second transition structure in the reaction where the HF$_2$⁻ anion cleaves the Si–N bond of Si(NH$_2$)$_2$F–NHSiH$_3$ (a molecular model of silicon nitride) in water, 6 further explicit waters, etchant at 1 mol/L, associative path; at this point: Si-O forms | ωB97M-V/SMD//B3LYP-D4 | Si-N Wiberg bond order (bond to the leaving group): 0.69 | intrinsic atomic orbital charge on the central Si: 1.84 e | intrinsic atomic orbital charge on the leaving N: -1.21 e | Si-O Wiberg bond order (forming bond): 0.19
fourth intermediate in the aqueous cleavage of the Si-N bond of Si(NH2)2(OH)-N(SiH3)2 (a cluster model of silicon nitride) by HF2⁻ with NH4⁺, 3 further explicit waters, etchant at 1 mol/L, its parts already together, associative path; at this point: adduct | ωB97M-V/SMD//B3LYP-D4 | Si-N Wiberg bond order (bond to the leaving group): 0.57 | intrinsic atomic orbital charge on the central Si: 1.80 e | intrinsic atomic orbital charge on the leaving N: -1.32 e
third intermediate along the aqueous H$_2$F$_3$⁻ etching pathway of silicon nitride, modeled as Si-N bond cleavage in the Si(NHSiH$_3$)$_2$(NH$_2$)-NHSiH$_3$ cluster, 3 further explicit waters, etchant at 1 mol/L, associative path; at this point: adduct | ωB97M-V/SMD//B3LYP-D4 | Si-N Wiberg bond order (bond to the leaving group): 0.56 | intrinsic atomic orbital charge on the central Si: 1.76 e | intrinsic atomic orbital charge on the leaving N: -0.99 e | Si-F Wiberg bond order (new bond): 0.44
the second transition state in the aqueous cleavage of the Si-N bond of Si(NHSiH3)(NH2)2-NH2 (a cluster model of silicon nitride) by HF with H3PO4, 3 further explicit waters, etchant at 1 mol/L, its parts already together, associative path; at this point: Si-F forms and H transfer | ωB97M-V/SMD//B3LYP-D4 | Si-N Wiberg bond order (bond to the leaving group): 0.49 | intrinsic atomic orbital charge on the central Si: 1.72 e | intrinsic atomic orbital charge on the leaving N: -0.75 e | Si-F Wiberg bond order (forming bond): 0.21
third transition state for Si–N bond breaking in silicon nitride wet etching by aqueous H$_3$PO$_4$ (cluster model SiF$_3$-N(SiH$_3$)$_2$), 4 further explicit waters, etchant at 1 mol/L, associative path; at this point: Si-N breaks | ωB97M-V/SMD//B3LYP-D4 | Si-N Wiberg bond order (bond to the leaving group): 0.21 | intrinsic atomic orbital charge on the central Si: 2.07 e | intrinsic atomic orbital charge on the leaving N: -1.14 e
third intermediate in the aqueous cleavage of the Si-N bond of SiF2-NH in the ring SiF2NH(SiH2NH)3 (a cluster model of silicon nitride) by F⁻, 3 further explicit waters, etchant at 1 mol/L, associative path; at this point: adduct | ωB97M-V/SMD//B3LYP-D4 | Si-N Wiberg bond order (bond to the leaving group): 0.54 | intrinsic atomic orbital charge on the central Si: 1.88 e | intrinsic atomic orbital charge on the leaving N: -0.99 e | Si-O Wiberg bond order (new bond): 0.74
fourth intermediate in the aqueous cleavage of the Si-N bond of SiF3-NHSiH3 (a cluster model of silicon nitride) by H3PO4, 4 further explicit waters, etchant at 1 mol/L, associative path; at this point: adduct | ωB97M-V/SMD//B3LYP-D4 | Si-N Wiberg bond order (bond to the leaving group): 0.43 | intrinsic atomic orbital charge on the central Si: 1.93 e | intrinsic atomic orbital charge on the leaving N: -0.93 e
third intermediate in the aqueous cleavage of the Si-N bond of Si(NH2)(OH)2-NH2 (a cluster model of silicon nitride) by OH⁻ with N(CH3)4⁺, 3 further explicit waters, etchant at 1 mol/L, its parts already together, associative path; at this point: adduct | ωB97M-V/SMD//B3LYP-D4 | Si-N Wiberg bond order (bond to the leaving group): 0.36 | intrinsic atomic orbital charge on the central Si: 1.81 e | intrinsic atomic orbital charge on the leaving N: -0.76 e
third intermediate along the aqueous HF$_2$⁻ etching pathway of silicon nitride, modeled as Si-N bond cleavage in the SiF$_3$-N(SiH$_3$)$_2$ cluster, 2 further explicit waters, etchant at 1 mol/L, associative path; at this point: adduct | ωB97M-V/SMD//B3LYP-D4 | Si-N Wiberg bond order (bond to the leaving group): 0.40 | intrinsic atomic orbital charge on the central Si: 1.98 e | intrinsic atomic orbital charge on the leaving N: -1.10 e
first transition state for breaking the Si-N bond of the cluster Si(NHSiH$_3$)F$_2$-NHSiH$_3$ (modelling silicon nitride) with HF$_2$⁻ and NH$_4$⁺ in water, 3 further explicit waters, etchant at 1 mol/L, its parts already together, associative path; at this point: Si-F forms | ωB97M-V/SMD//B3LYP-D4 | Si-N Wiberg bond order (bond to the leaving group): 0.79 | intrinsic atomic orbital charge on the central Si: 1.95 e | intrinsic atomic orbital charge on the leaving N: -1.20 e | Si-F Wiberg bond order (forming bond): 0.06
second transition state in the aqueous cleavage of the Si-N bond of SiF2-NH in the ring SiF2NH(SiH2NH)3 (a cluster model of silicon nitride) by OH⁻, 3 further explicit waters, etchant at 1 mol/L, associative path; at this point: 2 H transfers | ωB97M-V/SMD//B3LYP-D4 | Si-N Wiberg bond order (bond to the leaving group): 0.77 | intrinsic atomic orbital charge on the central Si: 1.86 e | intrinsic atomic orbital charge on the leaving N: -1.19 e
first saddle point on the pathway for aqueous-phase Si–N cleavage by H$_3$PO$_4$ in a Si(NH$_2$)$_2$(OH)–NHSiH$_3$ cluster representing silicon nitride, 6 further explicit waters, etchant at 1 mol/L, associative path; at this point: Si-O forms | ωB97M-V/SMD//B3LYP-D4 | Si-N Wiberg bond order (bond to the leaving group): 0.82 | intrinsic atomic orbital charge on the central Si: 1.80 e | intrinsic atomic orbital charge on the leaving N: -1.18 e | Si-O Wiberg bond order (forming bond): 0.18